DFT results

monoclinic gallium oxide Ga2O3 [C2/m], decohesion between adjacent (010) planes, β-gallia-type structure, axes b < c < a, β = 104°, cut between atomic planes 1.52 Å apart, with Ga and O outermost on both sides
functional: r²SCAN
traction (at a rigid opening of 0.15 Å): 24.6 GPa
traction (at a rigid opening of 0.3 Å): 35.3 GPa
traction (at a rigid opening of 0.45 Å): 39.5 GPa
traction (at a rigid opening of 0.6 Å): 38.1 GPa
traction (at a rigid opening of 0.8 Å): 32.8 GPa
traction (at a rigid opening of 1.05 Å): 25.3 GPa

trigonal tin sulfide SnS2 [P-3m1], decohesion between adjacent (0001) planes, 1T polytype, cut between atomic planes 3.03 Å apart, with S outermost on both sides
functional: r2SCAN+rVV10
traction (at a rigid opening of 1.05 Å): 1.18 GPa
traction (at a rigid opening of 1.4 Å): 0.95 GPa
traction (at a rigid opening of 1.9 Å): 0.65 GPa
traction (at a rigid opening of 2.6 Å): 0.37 GPa
traction (at a rigid opening of 3.6 Å): 0.21 GPa

hexagonal gallium nitride GaN [P6_3mc], (10-10) cleavage through a layer of substitutional Sc on Ga sites, wurtzite structure, 1.51 Sc per nm² or 1 per 4 primitive cells of the plane, neutral cell, cut between atomic planes 1.84 Å apart, with Ga and N outermost on both sides
functional: r²SCAN
traction (at a rigid opening of 0.25 Å): 31.2 GPa
traction (at a rigid opening of 0.45 Å): 35.8 GPa
traction (at a rigid opening of 0.65 Å): 33.6 GPa
traction (at a rigid opening of 0.9 Å): 27.3 GPa
traction (at a rigid opening of 1.4 Å): 14.6 GPa
traction (at a rigid opening of 2.2 Å): 4.57 GPa

RhSi [P213], cleavage on the (110) plane, B20 structure, cut between atomic planes 0.44 Å apart, with Si outermost on both sides
functional: r²SCAN
traction (at a rigid opening of 0.15 Å): 17.4 GPa
traction (at a rigid opening of 0.3 Å): 26.5 GPa
traction (at a rigid opening of 0.45 Å): 29.8 GPa
traction (at a rigid opening of 0.5 Å): 30.0 GPa
traction (at a rigid opening of 0.6 Å): 29.4 GPa
traction (at a rigid opening of 0.8 Å): 25.8 GPa

cubic cobalt silicide CoSi2 [Fm-3m], (111) cleavage with O occupying interstitial sites on the fracture plane, fluorite-type structure, 2.05 O per nm² or 1 per 4 primitive cells of the plane, neutral cell, cut between atomic planes 1.53 Å apart, with Si outermost on both sides
functional: r²SCAN
traction (at a rigid opening of 0.25 Å): 26.9 GPa
traction (at a rigid opening of 0.45 Å): 30.8 GPa
traction (at a rigid opening of 0.65 Å): 28.1 GPa
traction (at a rigid opening of 0.9 Å): 22.2 GPa
traction (at a rigid opening of 1.4 Å): 9.40 GPa
traction (at a rigid opening of 2.2 Å): 2.05 GPa

cubic lithium fluoride LiF [Fm-3m], decohesion between adjacent (210) planes, cut between atomic planes 0.89 Å apart, with Li and F outermost on both sides
functional: r²SCAN
traction (at a rigid opening of 0.15 Å): 7.78 GPa
traction (at a rigid opening of 0.3 Å): 11.3 GPa
traction (at a rigid opening of 0.45 Å): 12.5 GPa
traction (at a rigid opening of 0.51 Å): 12.3 GPa
traction (at a rigid opening of 0.6 Å): 12.4 GPa
traction (at a rigid opening of 0.8 Å): 10.8 GPa